First-principles data

- crystalline Si(110) with a nitrided SiO2 overlayer, Si atom (bonded to 3 O at 1.60 to 1.62 Å and 1 N at 1.72 Å; 0.9 Å into the amorphous SiO2 from the interface) in a stack: HSE06 (remark: one small model of the interface) intrinsic-atomic-orbital (IAO) charge of Si (ground state) 1.72 e
- polar Pca2₁ HfO2 containing La on 6.25% of cation sites together with compensating O-site vacancies on 1.56% of O sites, biaxially strained (-1%) (001) film, one Hf30La2O63 special quasi-random supercell, monodomain state, direction 1 the long axis and direction 3 the polar axis, with P measured from fluorite: r2SCAN+rVV10 (remark: not checked against measurements) piezoelectric constant d33,f of a clamped film (along its normal) -3.08 pm/V
- Si(110) surface with all other surface sites capped by H, reaction In(CH3)3(g) → In(CH3)2* + CH3* (dissociative adsorption) at two bonded surface atoms (bare Si and bare Si), 1.25 nm² slab cell: rev-vdW-DF2//r2SCAN+rVV10 (remark: not checked against measurements) adsorption energy before reaction (negative if bound) -0.74 eV, reaction energy (from the separated reactants to the product) -2.98 eV
- ScNi (Pm-3m): RPBE + Boltzmann transport with electron-phonon scattering (remark: the same calculation in r2SCAN missed its lab check) phonon-limited resistivity at 295 K 8.41 μΩ cm, electron mean free path at 295 K, as ρλ over the phonon-limited resistivity 8.86 nm
- rutile TiO2 with 1 Ti replaced by Ba and 2 by Ta in a supercell of 16 formula units, lowest-energy configuration found, relaxed to zero stress, space group P1, parent rutile axes with a ≤ b: r2SCAN+rVV10 (remark: not checked against measurements; the rutile cell is partly reconstructed; the rutile cell can't hold a distortion that may lower it; the cell is polar, so this may be a frozen ferroelectric's response; undoped rutile TiO2 comes out much too soft; includes local shifts around the defects) ionic polarization from formal charges 23.0 μC/cm²
- extra B atom at an interstitial site in an Mo(110)/a-Al2O3/Mo(110) sandwich, 1.6 Å from the outermost electrode layer at interface 1, areal density 8.9×10¹³ cm⁻²: LAK (remark: one site in one model; includes a wider rearrangement of the stack; not checked against measurements) formation energy at the electrode's Fermi level (against α-rhombohedral B) 0.21 eV
- amorphous Ga-Zn mixed oxide with a molar Ga-to-Zn ratio of 1:1, metal atom (of those within 4 Å) whose 1s level changes most at an O vacancy (charge +2): HSE06 ΔSCF on r2SCAN geometries (remark: not checked against measurements; a learned potential made the glass; some sites include a lasting rearrangement of the glass) scatter (1σ) of the core-level Zn 2p binding-energy shift (over 6 sites where that is Zn) 0.48 eV
- hafnium oxide (HfO2) (Pca2_1), N_O–V_O center, charge 0, spin 1/2, on the O site with 3 Hf at a mean 2.10 Å and the O site with 4 Hf at a mean 2.18 Å, about C1 symmetry, nucleus: Hf with 5 O at 2.03 to 2.24 Å and 1 N at 2.07 Å, 3.94 Å from the atom with the most spin: HSE06 (remark: the electron may be partly the host's own) net spin on the atom (in its Voronoi cell) 0.136 electrons, net s spin on the atom (in its PAW sphere) 0.001 electrons, net p spin on the atom (in its PAW sphere) 0.003 electrons, net d spin on the atom (in its PAW sphere) 0.047 electrons